{"compound": "MoO₂(NH₂)Cl₂* + H* → MoO₂(NH₂)Cl* + HCl* on the Mo/N-terminated β-Mo₂N(001) surface", "method": "rev-vdW-DF2", "remark": "this method missed its lab check; close to its periodic image, so may depend on the cell's size; only an estimate, as no saddle converged", "activation barrier from the separately adsorbed reactants [eV]": 1.69}
{"compound": "strontium-doped zinc blende ZnO, 16.7 at.% on the cation sublattice", "system": "cell and ions relaxed to zero stress, single Zn₄₀Sr₈O₄₈ SQS cell", "method": "r2SCAN+rVV10", "remark": "not checked against measurements", "energy relative to the wurtzite phase [meV per formula unit]": 30.1}
{"compound": "[Cu(CO₃)(H₂O)₂]- (solvent: water)", "system": "T-shaped, singlet, ligand bound by 1 O; ligand, in any protonation state: carbonate", "method": "B3LYP-D4/C-PCM with no outer waters", "bond length from Cu to the ligand's O [Å]": 1.885, "shortest bond length from Cu to water [Å]": 1.958, "longest bond length from Cu to water [Å]": 2.477}
{"compound": "the aqueous cleavage of the Ti-N bond of Ti(OH)3-NHTi(OH)3 (a cluster model of the oxidised surface of a nitride of Ti) by acid hydrolysis with H3O⁺", "system": "3 further explicit waters, etchant at 1 mol/L, hydrolysis", "method": "ωB97M-V/C-PCM//B3LYP-D4", "remark": "this method missed its lab check; the change with temperature is unreliable; the metal has fewer neighbors than in many solids, so may react far more easily than its film; the metal may hold too few waters; ωB97M-V's barriers on metals are below measured ones; forms with a further bridge, which can be much lower, were left out", "log10 of the Eyring rate per bond in s⁻¹ (80 °C, 1 mol/L of etchant)": 8.9, "log10 of the Eyring rate per bond in s⁻¹ (160 °C, 1 mol/L of etchant)": 10.0}